DFT results

Ca3PdAl3Ge2 (No. 189) by DFT (PBEsol) (remark: doubtful) => density of states within about 0.2 eV of the Fermi level 0.399 states/eV per atom
WSe4 (P4/mcc) by DFT (PBEsol) (remark: doubtful) => density of states within about 0.2 eV of the Fermi level 0.492 states/eV per atom
β1-Cu3Al (No. 225) by MS2 => density of states within about 0.2 eV of the Fermi level 0.263 states/eV per atom, mean Fermi velocity 11.93 10⁵ m/s
AlBAsSb (No. 160), pressure: 4 GPa by HSE06 hybrid DFT => density of states within about 0.2 eV of the Fermi level 0.226 states/eV per atom, mean Fermi velocity 11.92 10⁵ m/s
SnAu2InSb2 (No. 115) by DFT (PBEsol) (remark: doubtful) => density of states within about 0.2 eV of the Fermi level 0.530 states/eV per atom
Mo3N2 (R-3m) by DFT (PBEsol) => density of states within about 0.2 eV of the Fermi level 0.548 states/eV per atom, shear modulus (Hill average) 160.3 GPa, Young's modulus (Hill average) 416.9 GPa, elastic constant C11 561.9 GPa, elastic constant C12 245.6 GPa, elastic constant C13 205.1 GPa
Nb3Ga (No. 59) by DFT (PBEsol) => density of states within about 0.2 eV of the Fermi level 0.820 states/eV per atom
B2 RuAl, uniaxially strained by -4.5% along [111], zero transverse strain by DFT (PBEsol) => density of states within about 0.2 eV of the Fermi level 0.721 states/eV per atom, mean Fermi velocity 5.970 10⁵ m/s, Drude plasma energy (mean over directions) 8.178 eV, Drude plasma energy (in the basal plane) 8.121 eV, Drude plasma energy (along c) 8.292 eV, resistivity times mean free path, ρλ (mean over directions) 5.411 10⁻¹⁶ Ω m²
Ti4InSiN2 (No. 187) by DFT-LDA => density of states within about 0.2 eV of the Fermi level 0.510 states/eV per atom
Ca4Au (No. 221) by r2SCAN meta-GGA => density of states within about 0.2 eV of the Fermi level 0.949 states/eV per atom
MgPt6Ag (No. 225) by SG4 (remark: doubtful) => density of states within about 0.2 eV of the Fermi level 0.840 states/eV per atom
Sc3Zn2Ga (P-3m1), +0.8% biaxial strain in the (0001) plane by r2SCAN meta-GGA => density of states within about 0.2 eV of the Fermi level 0.684 states/eV per atom, energy relative to the unstrained cell 1.503 meV/atom, mean in-plane stress, positive in tension 1.645 GPa
WMoTiC3 (No. 174) by BLYP => density of states within about 0.2 eV of the Fermi level 0.715 states/eV per atom
Ge8SiC (No. 44), -3.6% biaxial strain parallel to (001) by DFT-LDA => density of states within about 0.2 eV of the Fermi level 0.110 states/eV per atom
Hf2TiAlC4 (No. 47) by r2SCAN meta-GGA => density of states within about 0.2 eV of the Fermi level 0.327 states/eV per atom
LaNiO4 (No. 2) by TASK => density of states within about 0.2 eV of the Fermi level 0.455 states/eV per atom, spin polarisation near the Fermi level -99.83 %, largest spin moment on one atom 0.602 μB
NbMoSe3Te (No. 156) by HSE06+D3(BJ) => density of states within about 0.2 eV of the Fermi level 0.368 states/eV per atom
SrAgSn (No. 194), same cell size and shape as BaAgSn by DFT (PBEsol) => density of states within about 0.2 eV of the Fermi level 0.926 states/eV per atom, Drude plasma energy (mean over directions) 3.930 eV, Drude plasma energy (in the basal plane) 4.546 eV, Drude plasma energy (along c) 2.236 eV, resistivity times mean free path, ρλ (mean over directions) 14.75 10⁻¹⁶ Ω m², resistivity times mean free path, ρλ (in the basal plane) 13.33 10⁻¹⁶ Ω m²
Zr4AgGa (No. 97) by r²SCAN+SOC => density of states within about 0.2 eV of the Fermi level 1.028 states/eV per atom
MgHfPd (No. 129) by r2SCAN meta-GGA => density of states within about 0.2 eV of the Fermi level 0.519 states/eV per atom
HfSi (Cmcm) by DFT-LDA => density of states within about 0.2 eV of the Fermi level 0.259 states/eV per atom
BaLu2As2 (No. 139), same cell size and shape as BaSc2As2 by HSE06 hybrid DFT => density of states within about 0.2 eV of the Fermi level 0.656 states/eV per atom
AlYGaSn (Pmmm) by DFT (PBEsol) (remark: doubtful) => density of states within about 0.2 eV of the Fermi level 0.315 states/eV per atom
Ni2In3 (No. 164) by DFT-LDA => density of states within about 0.2 eV of the Fermi level 0.328 states/eV per atom